First-principles data

Re solute at the Σ11 (332)/[1-10] symmetrical tilt grain boundary of bcc Mo, most favorable segregation site, 1 solute per 0.93 nm²
functional: r2SCAN
nearest Mo neighbor distance of the Re solute: 2.53 angstrom
net atomic charge of the Re solute (Bader): -0.84 e
V_Voronoi of the Re solute: 15.4 Å³